DFT results

1. Mn-for-Al substitution at the CSL interface of NiAl(110) and WC-type TaN(0001) (Ta-terminated), one solute atom per 1.51 nm², matched at 13:20 surface cells, rotated by 16.1°, TaN strained by 1.5% and -0.6%: r²SCAN (remark: not checked against measurements; an idealized interface, with no sites tried inside the TaN; the host has moments that may be an artifact; the conductor would break within itself first) energy to move a solute from a substitutional site in bulk NiAl to the NiAl fracture surface (negative if bound) 0.01 eV